DFT results

| compound | case | functional | remark | result |
|---|---|---|---|---|
| freestanding (110)-oriented HfO2 thin film 8 cation layers thick, cut from the ferroelectric orthorhombic Pca2_1 phase | polar along c, each face carrying 5 H2O per 36 Å² surface cell | r²SCAN+rVV10 | not checked against measurements; some molecules are loosely bound and turn easily; sensitive to the arrangement of H | average M–O_3c bond length at the lower-vacuum-level surface 2.08 Å; mean Bader charge on O atoms coordinated by 3 cations on the lower-vacuum-level face -1.31 e; mean bond distance of OH attached to 1 cation on the side with the lower vacuum level 2.12 Å; mean net charge per OH from Bader analysis (bound to 1 cation, lower-vacuum-level face) -0.68 e; average cation–OH bond length for OH coordinated to 2 cations on the lower-vacuum-level face 2.17 Å; avg. Bader charge of 2-fold cation-coordinated OH on the slab face with lower E_vac -0.69 e |
| free-standing (101) slab of tetragonal (P42/nmc) Hf0.5Zr0.5O2 with 2 cation layers | Miller indices referred to a 3.6 × 3.6 × 5.2 Å cell, alternating Hf and Zr planes, clean surface | r²SCAN+rVV10 | not checked against measurements | average M–O_3c bond length at the lower-vacuum-level surface 2.22 Å; mean Bader charge on O atoms coordinated by 3 cations on the lower-vacuum-level face -1.35 e; average M–O_4c bond length at the lower-vacuum-level surface 2.19 Å; mean Bader charge on O atoms coordinated by 4 cations on the lower-vacuum-level face -1.32 e |
| free-standing cubic (P-43m) ZrO2(111) slab with 5 cation layers | at +1.5% biaxial strain, bare, held to its symmetry | r²SCAN+rVV10 | not checked against measurements; keeps its phase only while its symmetry is held | average M–O_3c bond length at the higher-vacuum-level surface 2.25 Å; average Bader charge of 3-fold cation-coordinated oxygen at the higher-vacuum-level surface -1.35 e; average M–O_4c bond length at the higher-vacuum-level surface 2.22 Å; average Bader charge of 4-fold cation-coordinated oxygen at the higher-vacuum-level surface -1.34 e |